formula  case  method  bond distance R(N–H) [Å]  bond distance R(N–Si) [Å]  r(N_surf–Zn_ads) [Å]  shortest donated H-bond distance d(H···N) [Å]
β-Si3N4(10-10) with 4.5 NH2 and 4.5 NH per nm²  surface N atom (bonded to 2 H and Si, and to Zn of the adsorbate; donating 2 H bonds to N; level with the adsorbate-free surface's top heavy atom) beside intact adsorbed ZnEt2, coverage 0.76 per nm²  r2SCAN+rVV10  1.02  1.76  2.16  1.98